Crystal & Symmetry & System & Functional & Remark & Result \\
\hline
tetragonal Cu$_5$ZrSc$_4$ & P4/mmm & - & HSE06 hybrid DFT & doubtful: it includes the strain energy of another functional's geometry & formation energy per atom -0.23 eV atom⁻¹ \\
cubic GaFe$_2$Ru & F$\bar{4}$3m & neutral vacancy on the Ru sublattice, 32-atom supercell & MGGAC & - & density of states N(E) averaged over approximately E$_F$ ± 0.4 eV 0.691 states/eV per atom; degree of spin polarisation around E$_F$ -48.79 %; net μ$_{spin}$ per cell 47.61 μ_B; maximum local spin moment 3.107 μ_B \\
tetragonal SnGe$_2$ & I4$_1$/amd & (101) surface plane, H-capped slab of thickness 8.2 Å & r2SCAN+SOC & doubtful: it includes the strain energy of another functional's geometry & γ (relative to bulk and molecular H$_2$) 0.364 J m⁻² \\
hexagonal titanium monosulfide & P$\bar{6}$m2 & vanadium-on-Ti substitution, 1 out of 18 & r2SCAN+SOC & - & density of states N(E) averaged over approximately E$_F$ ± 0.4 eV 0.314 states/eV per atom \\
monoclinic Zn$_2$Ni$_4$Y$_2$La & C2/m & (010) surface plane, 4.1 Å thick & HSE06 hybrid DFT & doubtful & density of states N(E) averaged over approximately E$_F$ ± 0.2 eV 0.458 states/eV per atom \\
L12 YPd3 & Pm-3m & neutral Pd vacancy, 32-atom cell, Pd-rich & MS1 & doubtful: it includes the strain energy of another functional's geometry & formation energy E$_f$ 1.61 eV \\
monoclinic Yb$_2$La$_2$Se$_5$S & Cm & - & r2SCAN meta-GGA & - & mean S–neighbor distance (2 nearest neighbors) 2.719 Å; mean Se–neighbor distance (2 nearest neighbors) 2.786 Å \\
Sc2Cu2Bi & P4/mbm & (101) surface, 5.0 Å film & DFT (PBEsol) & - & theoretical bandgap 0.00 eV \\